DFT results

monoclinic PdCu2 in C2/m, monoclinic, +2.4% [100] uniaxial strain
functional: DFT-r2SCAN
lowest Γ-point phonon frequency excluding acoustic modes (imaginary reported as negative): 105.4 cm⁻¹

trigonal HfNbW2N4 in P3m1, trigonal
functional: SevenNet-l3i5 (machine-learned potential)
lowest Γ-point phonon frequency excluding acoustic modes (imaginary reported as negative): -161.8 cm⁻¹

trigonal Au3PO4 in P-3m1, trigonal
functional: r2SCAN+D3(BJ)
lowest Γ-point phonon frequency excluding acoustic modes (imaginary reported as negative): -109.3 cm⁻¹

trigonal ordered Ga0.5Al0.5As0.25Sb0.75 in P3m1, trigonal
functional: DFT-r2SCAN
lowest Γ-point phonon frequency excluding acoustic modes (imaginary reported as negative): 41.83 cm⁻¹

rhombohedral Cs2AuH in R-3m, rhombohedral
functional: DFT-PBEsol
lowest Γ-point phonon frequency excluding acoustic modes (imaginary reported as negative): 41.81 cm⁻¹
average high-frequency dielectric constant: 4.052
directionally averaged long-wavelength refractive index: 2.013

Cu2CdSiS2Te2 in C2, -1% uniaxial strain along [001]
functional: PET-OMat-S (machine-learned potential)
lowest Γ-point phonon frequency excluding acoustic modes (imaginary reported as negative): 48.66 cm⁻¹

monoclinic GePbSi2C3Sn in Cm, monoclinic
functional: DFT-PBEsol
lowest Γ-point phonon frequency excluding acoustic modes (imaginary reported as negative): 94.43 cm⁻¹

Hf2ZrN in Cmmm
functional: DFT-PBEsol
lowest Γ-point phonon frequency excluding acoustic modes (imaginary reported as negative): 119.8 cm⁻¹
electron-phonon coupling constant λ: 0.247
conduction-electron mean free path at room temperature: 9.180 nm